* diamond-cubic Ge [Fd-3m], carbon interstitial (C_i), at the measured lattice, charge +1, spin 1/2, about C2v symmetry, nucleus: Ge with 1 C at 1.95 Å and 3 Ge at 2.43 to 2.55 Å, 1.95 Å from the atom with the most spin, mean of 2 alike: r2SCAN on HSE06 geometries (remark: the isotropic part lacks core polarization) isotropic ⁷³Ge hyperfine constant 7.44 MHz, b(⁷³Ge) (hyperfine tensor with A∥ = a + 2b) 0.62 MHz